Simulation summary

Compound  Case  Theory  Remark  Result
initially bare W(110), then modified (added O: 4.7 per nm²)  recoil ejection of WO from the surface, kick along the outward normal to the group WO as a whole with ligands that it shared with its neighbours, which has 10 W-W, 1 W-O and 2 O-W bonds to the surface and whose W lies 1.15 Å below the highest atom, 0.85 nm² cell at 0 K  PBEsol on r²SCAN geometries  the same calculation in r2SCAN missed its lab check on differences between elements' cohesive energies  frozen-atom removal energy (to take neutral WO far away with every atom frozen) 14.27 eV
Si(100)-(2×1):OH,H (one OH and one H per dimer, same-side OH ordering along the row)  recoil ejection of H from the surface, outward normal impulse on the hydrogen atom, bound to 1 surface silicon atom and recessed 0.64 Å from the highest atom, 1.18 nm² simulation cell at 0 K  DFT (r2SCAN)  this method missed its lab check on differences between elements' cohesive energies  frozen-atom removal energy (to take neutral H far away with every atom frozen) 3.49 eV
N/Cu(110) at a coverage of 8.4 atoms/nm²  recoil ejection of N from the surface, topmost N, bonded to 4 Cu atoms of the slab, initial velocity along the outward normal, 0.72 nm² supercell, T = 0 K  r²SCAN+rVV10 on r²SCAN geometries  the same calculation in r2SCAN missed its lab check on differences between elements' cohesive energies  frozen-atom removal energy (to take neutral N far away with every atom frozen) 5.58 eV
H/Mo(110) at a coverage of 7.2 atoms/nm²  recoil ejection of H from the surface, topmost H, bonded to 3 Mo atoms of the slab, initial velocity along the outward normal, 0.84 nm² supercell, T = 0 K  PBEsol on r²SCAN geometries  the same calculation in r2SCAN missed its lab check on differences between elements' cohesive energies  frozen-atom removal energy (to take neutral H far away with every atom frozen) 3.30 eV
O/Al(110) at a coverage of 1.1 atoms/nm²  recoil ejection of AlO from the surface, kick along the outward normal to the group AlO as a whole with ligands that it shared with its neighbours, which has 6 Al-Al and 2 O-Al bonds to the surface and whose Al lies 0.43 Å below the highest atom, 0.90 nm² cell at 0 K  RPBE on r²SCAN geometries  the same calculation in r2SCAN missed its lab check on differences between elements' cohesive energies  frozen-atom removal energy (to take neutral AlO far away with every atom frozen) 4.81 eV
1L MoS2 + 8.6 H nm⁻²  recoil ejection of H2S from the surface, 1.40 nm² cell, 0 K, initial velocity along the outward normal given to the whole H2S unit, which is anchored by 1 S-Mo bond and whose S sits 0.66 Å below the top atom  r²SCAN+rVV10 on r²SCAN geometries  not checked against measurements  frozen-atom removal energy (to take neutral H2S far away with every atom frozen) 0.68 eV
bare m-HfO2(-111) surface with HCl added (0.8 per nm²)  recoil ejection of HfCl from the surface, collective kick of the HfCl unit (shared ligands in) along the surface normal, outward, 6 Hf–O and 2 Cl–Hf bonds to the surface, Hf at −1.82 Å relative to the highest atom, 1.31 nm² cell, 0 K  PBEsol on r²SCAN geometries  not checked against measurements  frozen-atom removal energy (to take neutral HfCl far away with every atom frozen) 23.90 eV
hydroxylated α-Al2O3(0001), with 5.1 terminal OH and 5.1 bridging OH per nm²  recoil ejection of Al(OH) from the surface, kick along the outward normal to the group Al(OH) as a whole, which has 3 Al-O bonds to the surface and whose Al lies 2.31 Å below the highest atom, 1.37 nm² cell at 0 K  PBEsol on r²SCAN geometries  not checked against measurements  frozen-atom removal energy (to take neutral Al(OH) far away with every atom frozen) 10.83 eV
GaN(0001) with every top Ga capped, three quarters by OH and one quarter by H2O  recoil ejection of N from the surface, outward normal impulse on the nitrogen atom, bound to the surface via 4 gallium neighbors and recessed 2.95 Å from the highest atom, 1.05 nm² simulation cell at 0 K  RPBE on r²SCAN geometries  not checked against measurements  frozen-atom removal energy (to take neutral N far away with every atom frozen) 8.16 eV
amorphous Si2N2O with 1.7 NH2, 3.4 OH and 3.4 NH per nm²  recoil ejection of O from the surface, kick along the outward normal to the O atom, which has 2 O-Si bonds to the surface and lies 2.79 Å below the highest atom, 1.18 nm² cell at 0 K  RPBE on r²SCAN geometries  not checked against measurements; a learned potential made the glass  frozen-atom removal energy (to take neutral O far away with every atom frozen) 8.81 eV
fluorinated cubic bixbyite In2O3(111) with 3.4 bridging F/nm²  recoil ejection of O from the surface, kick 50° from the outward normal at a random open azimuth to the O atom with 3 O-In bonds to the surface, 0.63 Å below the highest atom, 1.78 nm² cell at 0 K  PBEsol on r²SCAN geometries  not checked against measurements  frozen-atom removal energy (to take neutral O far away with every atom frozen) 6.35 eV
α-cristobalite SiO2(101) with 4.9 single silanols per nm² after addition of 3.7 HF per nm²  recoil ejection of HF from the surface, outward-normal kick to the whole HF, not covalently bound, F 0.45 Å below the topmost atom, 1.63 nm² surface cell at 0 K  r²SCAN+rVV10 on r²SCAN geometries  not checked against measurements  frozen-atom removal energy (to take neutral HF far away with every atom frozen) 1.41 eV
Si0.5Ge0.5(100)-(2×1), with one H on each dimer atom, then modified (added O: 19.6 per nm²)  recoil ejection of SiO from the surface, kick along the outward normal to the group SiO as a whole with ligands that it shared with its neighbours, which has 2 Si-O, 1 Si-Ge and 1 O-Si bonds to the surface and whose Si lies 4.75 Å below the highest atom, 1.22 nm² cell at 0 K  PBEsol on r²SCAN geometries  not checked against measurements  frozen-atom removal energy (to take neutral SiO far away with every atom frozen) 11.38 eV
OH/H-terminated GaAs(110) surface, with one OH atop every topmost Ga and one H atop every topmost As  recoil ejection of H from the surface, outermost H coordinated to 1 O of the surface, kicked straight out along the normal, lateral cell area 1.35 nm², 0 K  HSE06 on r²SCAN geometries  not checked against measurements  frozen-atom removal energy (to take neutral H far away with every atom frozen) 5.14 eV
rearranged form of amorphous InGaZnO4 with OH, then modified (OH replaced by Br: 0.9 per nm²)  recoil ejection of Br from the surface, kick along the outward normal to the Br atom, which has 1 Br-In bond to the surface and is outermost, 1.16 nm² cell at 0 K  PBEsol on r²SCAN geometries  not checked against measurements; a learned potential made the glass  frozen-atom removal energy (to take neutral Br far away with every atom frozen) 3.74 eV
bare rutile SnO2(110)  recoil ejection of O from the surface, kick 50° from the outward normal at a random open azimuth to the O atom, which has 2 O-Sn bonds to the surface and is outermost, 1.29 nm² cell at 0 K  r²SCAN+rVV10 on r²SCAN geometries  not checked against measurements; not converged with the k-mesh  frozen-atom removal energy (to take neutral O far away with every atom frozen) 5.60 eV
initially bare MgO(100), then modified (O replaced by 2 F: 0.7 per nm²)  recoil ejection of F from the surface, kick along the outward normal to the F atom, which has 5 F-Mg bonds to the surface and lies 1.86 Å below the highest atom, 1.41 nm² cell at 0 K  HSE06 on r²SCAN geometries  not checked against measurements  frozen-atom removal energy (to take neutral F far away with every atom frozen) 7.20 eV
fluorinated monoclinic ZrO2(001) surface with 7.5 bridging fluorine atoms per square nanometre  recoil ejection of O from the surface, outward normal impulse on the oxygen atom, bound to the surface via 3 zirconium neighbors and recessed 1.75 Å from the highest atom, 1.07 nm² simulation cell at 0 K  r²SCAN+rVV10 on r²SCAN geometries  not checked against measurements  frozen-atom removal energy (to take neutral O far away with every atom frozen) 9.74 eV
clean Ir(100)  recoil ejection of Ir from the surface, kick along the outward normal to the outermost Ir, 8 Ir-Ir bonds to the surface, 1.18 nm² cell at 0 K  DFT (r2SCAN)  this method missed its lab check on differences between elements' cohesive energies  frozen-atom removal energy (to take neutral Ir far away with every atom frozen) 7.97 eV
bare wurtzite ZnO(10-10)  recoil ejection of O from the surface, kick 25° from the outward normal at a random open azimuth to the O atom, which has 3 O-Zn bonds to the surface and is outermost, 1.34 nm² cell at 0 K  HSE06 on r²SCAN geometries  not checked against measurements  frozen-atom removal energy (to take neutral O far away with every atom frozen) 6.00 eV
Ru(0001), with a quarter layer of O in hcp hollows (2×2)  recoil ejection of O from the surface, O on top of the slab, bound to the surface by 3 O-Ru bonds, kicked 50° off the outward normal along a random unobstructed azimuth, 1.01 nm² lateral cell, 0 K  PBEsol on r²SCAN geometries  the same calculation in r2SCAN missed its lab check on differences between elements' cohesive energies  frozen-atom removal energy (to take neutral O far away with every atom frozen) 6.68 eV
initially bare cubic TaN(100), then modified (N replaced by O: 10.4 per nm²)  recoil ejection of O from the surface, topmost O, bonded to 2 Ta atoms of the slab, initial velocity along the outward normal, 0.77 nm² supercell, T = 0 K  RPBE on r²SCAN geometries  not checked against measurements  frozen-atom removal energy (to take neutral O far away with every atom frozen) 8.18 eV
bare buckled-dimer Ge(100)-p(2×2) + O (3.1 nm⁻²)  recoil ejection of Ge from the surface, kick along the outward normal to the Ge atom, which has 1 Ge-Ge and 3 Ge-O bonds to the surface and is outermost, 1.28 nm² cell at 0 K  DFT (r2SCAN)  this method missed its lab check on differences between elements' cohesive energies  frozen-atom removal energy (to take neutral Ge far away with every atom frozen) 7.30 eV
β-Si3N4(0001) with 6.0 NH2 and 6.0 NH per nm², then modified (NH2 replaced by Br: 0.7 per nm²)  recoil ejection of SiBr from the surface, 1.50 nm² cell, 0 K, initial velocity along the outward normal given to the whole SiBr unit, which is anchored by 3 Si-N bonds and whose Si sits 2.30 Å below the top atom  PBEsol on r²SCAN geometries  not checked against measurements  frozen-atom removal energy (to take neutral SiBr far away with every atom frozen) 12.94 eV
fluorinated rutile GeO2(110), with 5.6 terminal F and 5.6 bridging F per nm²  recoil ejection of F from the surface, outermost F coordinated to 1 Ge of the surface, kicked straight out along the normal, lateral cell area 1.07 nm², 0 K  HSE06 on r²SCAN geometries  not checked against measurements  frozen-atom removal energy (to take neutral F far away with every atom frozen) 4.81 eV
rearranged form of fluorinated β-Ga2O3(010), with terminal F and bridging F  recoil ejection of GaF from the surface, outward-normal kick to the whole GaF group incl. shared ligands, 2 Ga-O, 3 Ga-F and 1 F-Ga bonds to the surface, Ga 1.57 Å below the highest atom, 1.37 nm² cell, 0 K  PBEsol on r²SCAN geometries  not checked against measurements  frozen-atom removal energy (to take neutral GaF far away with every atom frozen) 9.96 eV
fluorinated anatase TiO2(101), with 5.2 terminal F and 5.2 bridging F per nm²  recoil ejection of TiF from the surface, collective kick of the TiF unit (shared ligands in) along the surface normal, outward, 5 Ti–O and 1 F–Ti bonds to the surface, Ti at −2.80 Å relative to the highest atom, 1.16 nm² cell, 0 K  DFT (r2SCAN)  not checked against measurements  frozen-atom removal energy (to take neutral TiF far away with every atom frozen) 18.45 eV
InP(100)-(2×2), ending in P dimers with one H each  recoil ejection of H from the surface, kick along the outward normal to the H atom, which has 1 H-P bond to the surface and is outermost, 1.39 nm² cell at 0 K  r²SCAN+rVV10 on r²SCAN geometries  not checked against measurements  frozen-atom removal energy (to take neutral H far away with every atom frozen) 3.38 eV